DFT results

Q: What does RPBE//rev-vdW-DF2 give for CHNH* → HCN* + H* on Al/Cu-terminated η2-CuAl(001) (axes b < c < a) (remark: not checked against measurements)?
A: The reaction energy relative to isolated adsorbed species, without coadsorbate interactions is 0.70 eV.

Q: What does r²SCAN+rVV10//rev-vdW-DF2 give for adsorbed SiCHCH2 → adsorbed CH2CH + adsorbed Si on θ-CuAl2(101) with Al/Cu termination (remark: not checked against measurements)?
A: The reaction energy relative to isolated adsorbed species, without coadsorbate interactions is -0.19 eV.

Q: What does PBE0-D3(BJ) on r²SCAN+rVV10 geometries give for the reaction Si-N + H2 → Si-H + H-N of one molecule with one Si-N bond in amorphous hydrogenated silicon carbonitride (a-SiCN:H) containing 21 at.% hydrogen (Si46N32C26H28 model) (for a single 1.94 Å bond selected for its low transition-state energy, attacked Si coordinated by 2 N and 2 C, leaving N by 3 Si at 103° and 144° to that bond) (remark: the same calculation in r2SCAN+rVV10 missed its lab check on reaction energies; the glass is a bond-switching model; this glass's gap and easiest reactions may be those of defects)?
A: The energy change on reaction, starting from the free gas and the gas-free glass (negative when favoured) is -0.97 eV.

Task: estimate the rev-vdW-DF2 result for the reaction Mo(PF3)* → Mo* + PF3* on Si-terminated hexagonal MoSi2(10-11) (remark: this method puts whole depositions too far uphill).
Answer: reaction energy relative to isolated adsorbed species, without coadsorbate interactions 0.19 eV

Q: What does RPBE//rev-vdW-DF2 give for the step in which adsorbed CH3NCH and adsorbed O react to give adsorbed CH3NC and adsorbed OH on Ni(111) (remark: not checked against measurements)?
A: The reaction energy relative to isolated adsorbed species, without coadsorbate interactions is -0.23 eV.

Task: estimate the optB88-vdW//rev-vdW-DF2 result for Al(CH3CH(CH2)CH3)Cl2* → AlCl2* + CH3CH(CH2)CH3* on the Al-terminated NiAl(100) surface (remark: this method puts whole depositions too far uphill).
Answer: reaction energy relative to isolated adsorbed species, without coadsorbate interactions 0.12 eV

Q: What does ωB97M-V//r²SCAN+rVV10 give for the reaction In(CH3)3(g) → In(CH3)2* + CH3* (dissociative adsorption) at neighbouring atoms of two dimers in one row (bare Si and bare Si) on Si(001)-(2×1):H surface, apart from the reacting sites (2.36 nm² supercell) (remark: not checked against measurements)?
A: The product energy referenced to the separated reactants is -3.60 eV.

Q: What does rev-vdW-DF2 on r²SCAN+rVV10 geometries give for the reaction Si-CH3 + HBr → Si-Br + CH4 of one molecule with one Si-CH3 bond in porous OSG low-k dielectric (SiCOH) with Si:CH3 = 3:2 (represented by Si27C18O45H54) (mean value for 3 representative bonds) (remark: the same calculation in r2SCAN+rVV10 missed its lab check on reaction energies; the glass is a bond-switching model)?
A: The reaction energy ΔE (from the isolated molecule and bare glass, byproduct released as gas, negative if favorable) is -0.92 eV.